DFT results

(110)-oriented germanium in which every top surface atom carries one H atom, etch step (*Ge)(*GeH)2GeF + HF(g) + NH3(g) → (*GeH)2GeF2 + *GeH + NH3(g) (HF breaking the Ge-Ge back bond, with NH3 as the proton's relay), cell area 1.36 nm² by HSE06-D3(BJ)//r²SCAN+rVV10 (remark: not checked against measurements) → total adsorption energy of the two co-adsorbed reactants (negative for exothermic adsorption) -1.01 eV, reaction energy from separated reactants to separated products 0.13 eV, reaction energy from separated reactants to adsorbed products -0.15 eV, desorption energy of the gas-phase product 0.27 eV
amorphous SiO2 surface with 4.1 OH nm⁻², etch step (*O)3Si(OH) + HF(g) + NH3(g) → (*O)2SiF(OH) + *OH + NH3(g) (HF breaking the Si-O back bond, with NH3 as the proton's relay), Si site, starting Si-O bonds (Å): 1.60, 1.63, 1.64, 1.64, cell 1.45 nm² by RPBE//r²SCAN+rVV10 (remark: not checked against measurements; a proton is already shared or passed in the adsorbed state; one patch of a glass that a learned potential made; one site of one small amorphous model; the surface is metastable, as it has a lower form) → total adsorption energy of both molecules before reaction, negative if bound -1.20 eV